At the r²SCAN level, Re_Rh at the (111) intrinsic stacking fault in Rh (rhodium metal) (Fm-3m) shows a rhenium Bader net charge at the nearest site to the fault plane of 0.64 e, a distance between rhenium and its closest atom, for Re on the site nearest the fault plane of 2.655 Å, a QTAIM charge of Re at a site remote from the fault of 0.65 e, a d_NN(Re) far from the fault of 2.663 Å and a defect relaxation volume away from the fault, in the bulk-like region of 0.7 Å^3.

At the r2SCAN+rVV10 level, single Re atom on defective monolayer h-BN (free-standing, single N vacancy) (landing site for approach from below) shows a Bader charge on the Re atom of -0.22 e, a Hirshfeld moment on Re of 1.83 Bohr magnetons, a M_tot of 2 Bohr magnetons and a minimum Re–B distance of 2.05 Å.

According to r²SCAN, amorphous TiN with one added Re atom (relaxation started from the biggest holes in the network, averaged over sites) (remark: a learned potential made the glass) has a q_Bader(Re) at the lowest-barrier saddle point of 0.11 e, a Bader volume of Re at the transition state of the easiest hop of 17.8 Å^3, a magnetic moment of Re at the saddle point of the jump with the lowest migration barrier of 0.0 Bohr magnetons and a nearest-neighbor distance of Re at the saddle point of the lowest-barrier hop of 2.00 Å.

According to r2SCAN+rVV10, one Re atom on a free-standing octahedral (1T) PtSe2 monolayer missing one Se atom from its upper face (adsorbed from above) has a Bader charge on the Re atom of 0.71 e, a Hirshfeld moment on Re of 2.91 Bohr magnetons, a M_tot of 3 Bohr magnetons and a minimum Re–Pt distance of 2.50 Å.

According to r2SCAN+rVV10, one Re atom on free-standing nanoporous graphene with a pore made by removing one carbon hexagon, its 6 rim atoms replaced by N (adsorbed state, relaxed) has a Bader charge on the Re atom of 1.31 e, a Hirshfeld moment on Re of 2.94 Bohr magnetons, a M_tot of 3 Bohr magnetons and a minimum Re–N distance of 2.02 Å.

According to r2SCAN+rVV10, one Re atom on free-standing pristine monolayer 1T-HfSe2 (where it lands) has a Bader charge on the Re atom of 0.05 e, a Hirshfeld moment on Re of 0.72 Bohr magnetons, a M_tot of 1 Bohr magnetons, a minimum Re–Se distance of 2.39 Å and a minimum Re–Hf distance of 2.80 Å.

At the r²SCAN level, Re on Ru's site at the coherent twin boundary on (111) in Ru (Fm-3m) shows a rhenium Bader net charge at the nearest site to the fault plane of 0.38 e, a distance between rhenium and its closest atom, for Re on the site nearest the fault plane of 2.637 Å, a QTAIM charge of Re at a site remote from the fault of 0.34 e, a d_NN(Re) far from the fault of 2.675 Å and a defect relaxation volume away from the fault, in the bulk-like region of 1.1 Å^3.

According to r2SCAN+rVV10, one Re atom on a perfect, vacancy-free 1H-MoS2 ML sheet (freestanding) (adsorbed state, relaxed) has a Bader charge on the Re atom of 0.66 e, a Hirshfeld moment on Re of 1.66 Bohr magnetons, a M_tot of 3 Bohr magnetons, a minimum Re–S distance of 2.21 Å and a minimum Re–Mo distance of 2.85 Å.

According to r²SCAN, Re on W's site at the top of the slip by 1/2[1-11] on (110) in W (Im-3m) has a rhenium Bader net charge at the nearest site to the fault plane of -0.68 e, a distance between rhenium and its closest atom, for Re on the site nearest the fault plane of 2.688 Å, a QTAIM charge of Re at a site remote from the fault of -0.71 e, a d_NN(Re) far from the fault of 2.739 Å and a defect relaxation volume away from the fault, in the bulk-like region of -1.1 Å^3.

At the r²SCAN level, (111) cleavage with Re replacing Cu atoms at the fracture plane in Cu (copper) (Fm-3m) (4.52 Re atoms/nm² (1 per 4 primitive surface cells), charge-neutral supercell, cleaved between atomic layers 2.06 Å apart, Re on the relaxed cleavage surface) shows a Bader charge on Re of -0.01 e, a minimum Re-Cu distance of 2.527 Å and a Re height above the topmost host atom of -0.04 Å.